Computed values

We ran r2SCAN+rVV10 on the band of the O-H stretch of hydrogen-bonded OH bonded to Si (one mode per cell) at the reacting site after the step O-SiMe3* + ZrCl4 → O-ZrCl3* + SiMe3Cl (earlier: SiMe3(NMe2) binds at O-H and loses NMe2 as HNMe2) on hydroxylated (101) face of α-cristobalite SiO2 with 4.9 OH nm⁻² present as single silanols (1.6 nm² cell) (remark: such values missed their lab check in r2SCAN+rVV10; the product may have lower forms) and found that its harmonic wavenumber is 3623 1/cm and its harmonic frequency with H replaced by D is 2640 1/cm.